First-principles data

Task: estimate the r2SCAN+rVV10 result for glassy aluminum lutetium zirconium oxide (Al₀.₇₆Lu₀.₁₆Zr₀.₀₈O₁.₅₄) (remark: a learned potential made the glass).
Answer: mass per unit volume 4.534 g/cc, Young's modulus E 144 GPa, mean cation coordination number 4.91, average nearest-neighbor bond length 1.925 Å and energy of formation -3.34 eV/atom

Task: estimate the r2SCAN+rVV10 result for amorphous Ta51Al35Si14 oxide (remark: a learned potential made the glass).
Answer: mass per unit volume 5.605 g/cc, Young's modulus E 95.9 GPa, mean cation coordination number 4.92, average nearest-neighbor bond length 1.869 Å and energy of formation -3.05 eV/atom